initially bare cubic TaN(100), then modified (N replaced by O: 5.2 per nm²), recoil ejection of O from the surface, kick along the outward normal to the O atom, which has 2 O-Ta bonds to the surface and is outermost, 0.77 nm² cell at 0 K by r²SCAN -> ⟨d(O-Ta)⟩ to the surface before the kick 1.97 Å, initial Bader charge of the O recoil atom -1.12 e, mean partial charge from Bader analysis on the tantalum attached to it before momentum transfer 2.17 e